DFT results

At the r2SCAN on HSE06 geometries level, the complex formed by a calcium atom occupying an aluminum lattice site and a calcium atom occupying an aluminum lattice site (CaAl–CaAl) in sapphire (alumina) (charge -1, spin 1/2, about C1 symmetry, nucleus: O with 2 Al at 1.85 to 1.92 Å and 2 Ca at 2.12 to 2.22 Å, with the most spin) (remark: in a test radical the isotropic part was over 25% off the all-electron value) shows an isotropic ¹⁷O hyperfine coupling a of -86.8 MHz and an axial ¹⁷O hyperfine coupling b (A∥ = a + 2b) of -76.6 MHz.

According to r2SCAN on HSE06 geometries, C on O's site next to Lu on Hf's site in monoclinic HfO2 [P21/c] (charge 0, spin 1/2, on the O site with 3 Hf at a mean 2.08 Å, about C1 symmetry, nucleus: O with 3 Hf at 2.05 to 2.09 Å, 2.76 Å from the atom with the most spin) (remark: in a test radical the isotropic part was over 25% off the all-electron value) has an isotropic ¹⁷O hyperfine coupling a of -13.9 MHz and an axial ¹⁷O hyperfine coupling b (A∥ = a + 2b) of -4.85 MHz.